Simulation summary

Formula, Space group, System, Functional, Remark, Result, measured
Cu3Sb, "I4/mmm, No. 139", -, PET-OMat-S (machine-learned potential), -, ΔHf 0.09 eV/atom, Cu3Sb (phase not stated): formation enthalpy -0.0271 eV/atom (298 K)
AlGe2Sb, "I-42d, No. 122", on the lattice of GaGe2Sb, DFT (PBEsol), without LO-TO splitting, highest Γ-point phonon frequency 369 cm^-1, -